* TmSb (space group Fm-3m), (100) surface, ending in TmSb over TmSb: r²SCAN+rVV10 work function 4.2 eV
* orthorhombic Mg3TaRh4 (space group Pmmm), (0 1 1) face, terminated by a half layer of MgRh, with MgRh and TaRh beneath: r2SCAN meta-GGA work function 3.7 eV
* orthorhombic Ba7Al4Ge9 (space group Fmm2), (1 1 1) face, BaGe-terminated, with Ge beneath: r2SCAN meta-GGA work function 2.6 eV
* cubic Ti3TaN (space group Pm-3m), (1 1 0) face, TiTaN-terminated, with 2 Ti beneath: r2SCAN meta-GGA work function 3.1 eV
* orthorhombic HfZr5N3 (space group Cmmm), (1 1 0) face, N-terminated, with Zr, Zr, N, Zr and Hf beneath: r2SCAN meta-GGA work function 3.5 eV
* tetragonal Gd2Cu2Cd (space group P4/mbm), (1 1 0) face, terminated by 2 Cd, with Gd beneath: r2SCAN meta-GGA work function 3.8 eV
* orthorhombic CaV4O6 (space group Cmcm), (1 3 0) face, terminated by a half layer of CaO, with O beneath: r2SCAN meta-GGA work function 2.3 eV
* tetragonal VPd6In (space group P4/mmm), (0 0 1) face, PdIn-terminated, with 2 Pd beneath: r2SCAN meta-GGA work function 4.2 eV
* orthorhombic Ru2Zn3Sn2 (space group Pnma), (1 0 1) face, Zn-terminated, with Ru beneath: r2SCAN meta-GGA work function 4.6 eV
* orthorhombic Ca2Pd2Ge (space group Fdd2), (0 1 0) face, terminated by a half layer of Ge, with Ca beneath: r2SCAN meta-GGA work function 3.2 eV
* tetragonal Fe2Al3 (space group I4/mmm), (1 0 3) face, Al-terminated, with Fe beneath: r2SCAN meta-GGA work function 4.2 eV
* ScMn4Al8 (space group I4/mmm), (110) surface, ending in 2 Al over 2 Al and ScMn2: r2SCAN meta-GGA work function 4.4 eV
* Ta4MoFe (space group P4/mmm), (001) surface, ending in Ta over Mo: r2SCAN meta-GGA work function 4.1 eV
* tetragonal YCo2B2 (space group I4/mmm), (0 0 1) face, Y-terminated, with B beneath: r2SCAN meta-GGA work function 3.4 eV
* hexagonal Lu2CoAl3 (space group P63/mmc), (0001) face, terminated by 3 Al, with Lu beneath: r2SCAN meta-GGA work function 4.6 eV
* monoclinic La3BiAsO (space group P21/m), (0 0 1) face, O-terminated, with La beneath: r²SCAN+rVV10 work function 2.5 eV
* hexagonal SrGaGe (space group P63/mmc), (0001) face, Ga-terminated, with Ge beneath: r2SCAN meta-GGA work function 4.6 eV
* cubic Ca6Al7O16 (space group I-43d), (1 1 0) face, O-terminated, with CaAlO beneath: r2SCAN meta-GGA work function 2.8 eV [measured: Ca6Al7O16 (I-43d): work function = 2.4 eV (electride C12A7:e-)]
* cubic Dy4MgRh (space group F-43m), (1 1 0) face, Mg-terminated, with Rh, 5 Dy and Dy6Mg2Rh2 beneath: r2SCAN meta-GGA work function 3.3 eV
* CaZnGe (space group P-6m2), (10-11) surface, ending in Ca over half a plane of Zn and 2 Ge: r2SCAN meta-GGA work function 2.8 eV
* YRh2GeSi (space group I4mm), (103) surface, ending in Rh over Ge: r2SCAN meta-GGA work function 4.2 eV
* orthorhombic YPdZn (space group Pnma), (1 0 0) face, Y-terminated, with Zn beneath: r2SCAN meta-GGA work function 2.9 eV
* monoclinic MnV5O12 (space group C2), (1 1 0) face, O-terminated, with V beneath: r2SCAN meta-GGA work function 4.8 eV
* tetragonal Rh2CoSn (space group I4/mmm), (1 1 2) face, Rh2CoSn-terminated, with Rh2CoSn beneath: r2SCAN meta-GGA work function 4.7 eV